{"compound": "amorphous InGaZnO₄ with a surface OH density of 6.9 nm⁻²", "system": "Sn atom (in C4H12N2Sn; bonded to 2 N, and to 2 O of the surface) of the adsorbed product of the step O-H* + O-Sn(NMe2)3* → (O)2Sn(NMe2)2* + HNMe2 (earlier: Sn(NMe2)4 binds at O-H and loses NMe2 as HNMe2), surface coverage 0.86 nm⁻²", "method": "r²SCAN ΔSCF on r²SCAN+rVV10 geometries", "remark": "not checked against measurements; one small patch, and a learned potential made the glass; the surface is metastable, as it has a lower form; the product may have lower forms", "ΔE_B(Sn 3d5/2) relative to Sn bonded to 4 N in gas-phase TDMASn [eV]": -0.57, "initial-state part of the Sn 3d5/2 shift (relative to Sn bonded to 4 N in gaseous Sn(NMe2)4) [eV]": 0.21, "final-state (screening) part of the Sn 3d5/2 shift (relative to Sn bonded to 4 N in gaseous Sn(NMe2)4) [eV]": -0.78}
{"compound": "bare NiSi (010) substrate (Pnma axes, b < a, c)", "system": "Sn atom (bonded to 4 N, and to Si and Ni of the surface) of intact adsorbed Sn(NMe2)4, surface coverage 0.44 nm⁻²", "method": "RPBE ΔSCF on r²SCAN+rVV10 geometries", "remark": "not checked against measurements; the thin slab distorts; the surface is metastable, as it has a lower form; at best metastable, as a reacted form is lower", "core-level Sn 3d5/2 binding-energy shift (relative to Sn bonded to 4 N in gaseous Sn(NMe2)4, after adding the adsorbate-free surface's work function) [eV]": -1.65}
{"compound": "hydroxylated (0001) surface of wurtzite ZnO with 5.6 bridging OH groups per nm²", "system": "Sn atom (in C7H19N2Sn; bonded to 2 N and C, and to 2 O of the surface) of the adsorbed product of the step O-H* + Sn(iPr)(NMe2)3 → O-Sn(iPr)(NMe2)2* + HNMe2, surface coverage 0.92 nm⁻²", "method": "HSE06 ΔSCF on r²SCAN+rVV10 geometries", "remark": "not checked against measurements; the slab has an unscreened polarization field; the product may have lower forms", "core-level Sn 3d5/2 binding-energy shift (relative to Sn bonded to 3 N and C in gaseous Sn(iPr)(NMe2)3) [eV]": -1.78}